Simulation summary

According to DFT (r2SCAN), the ZrRb2Te3 (110) surface (space group P2_1/c) (remark: perhaps lowered by a distortion) has a surface energy of 0.20 J/m2.
At the r2SCAN+rVV10 level, the (10-11) surface of Pt4SnGe3Te4 (space group R3) shows a surface energy of 1.01 J/m2.
According to DFT (r2SCAN), the dinickel germanide (210) surface (space group Pnma) (no spin) has a surface energy of 1.46 J/m2.
According to DFT (r2SCAN), the Ti2YLaO5S2 (110) surface (space group I4mm) has a surface energy of 0.95 J/m2.
At the DFT (r2SCAN) level, the TiZnAg2Se4 (001) surface (space group I-42m) shows a surface energy of 0.27 J/m2.
According to DFT (r2SCAN), the (111) surface of Fe2CoRh (space group Fm-3m) has a surface energy of 2.55 J/m2.
At the r2SCAN+rVV10 level, the O2NbF6 (112) surface (space group Immm) (remark: perhaps lowered by a distortion) shows a surface energy of 0.09 J/m2.
At the r2SCAN+rVV10 level, the Ni2SbTe2 (0001) surface (space group P6_3/mmc) (no spin) shows a surface energy of 0.24 J/m2.
According to DFT-LDA, the TlTi3N (310) surface (space group Pm-3m) has a surface energy of 2.26 J/m2.
At the DFT (r2SCAN) level, the Ti3AlSi3O12N (02-21) surface (space group R3) (remark: may be polar) shows a surface energy of 1.45 J/m2.
According to DFT (r2SCAN), the In2Pb2S5 (101) surface (space group C2/m) has a surface energy of 0.27 J/m2.
At the DFT (r2SCAN) level, the Fe4Mn7V5 (221) surface (space group P-43m) shows a surface energy of 2.20 J/m2.
According to DFT (r2SCAN), the GaCu3S4 (111) surface (space group P222_1) has a surface energy of 0.60 J/m2.
At the DFT (r2SCAN) level, the Be3SiP2Se2 (001) surface (space group P-4m2) shows a surface energy of 0.96 J/m2.
According to DFT (r2SCAN), the calcium metatantalate (0001) surface (space group P-3) has a surface energy of 0.78 J/m2.
At the DFT (PBEsol) level, the Ru2Fe8TiSi9 (11-23) surface (space group R-3m) (no spin) shows a surface energy of 2.36 J/m2.